First-principles data

[r2SCAN+rVV10] O2 on clean TaC(100), coverage 0.78 per nm², intact (remark: at best metastable, as a reacted form is lower in r2SCAN+rVV10): min. d(O–Ta), adsorbate O to surface Ta = 2.00 Å, largest adsorption-induced change in O-O bond length = 0.229 Å